Computed values

Ag2PbGeS4 [Ama2, #40], (011) surface plane, terminated by Pb2S over 2 S and, on the other side, terminated by S over Ge / r²SCAN / mean surface energy 0.44 J/m² / mean tensile surface stress averaged over directions -0.1 N/m
Fe14GaGe [Cmmm, #65], (001) surface plane, terminated by 4 Fe over 4 Fe and 4 Fe / r²SCAN / work function 4.75 eV
CrPSe3 [P2_1/m, #11] / HSE / calculated layer band gap 1.02 eV
Ca2Zn3Ga4Ge [P-4m2, #115], (001) surface plane, terminated by half a layer of Ca over Zn and, on the other side, terminated by half a layer of Ca over Ga / r²SCAN / mean surface energy 1.18 J/m² / mean tensile surface stress averaged over directions 0.4 N/m
CsMgH3 [R-3m], (10-11) surface, ending in half a plane of CsH over Cs / r²SCAN / surface energy 0.27 J/m2
monoclinic ZrO2 [P21/c], Ca on Zr's site next to Hf on Zr's site / r²SCAN (remark: the host may rearrange around Ca_Zr–Hf_Zr(0)) / metastable transition level above valence band (0/-1) 0.75 eV
zincblende AlAs, interstitial N (N_i) diffusion, q=-1 / RPA+ on HSE06's orbitals / migration barrier (in all three dimensions) 1.59 eV
W [Pm-3n], dilute Co solute / r²SCAN (remark: it replaces W) / heat of solution from its element 0.71 eV / change of volume -5.4 Å³ per solute atom / solute moment 1.6 μB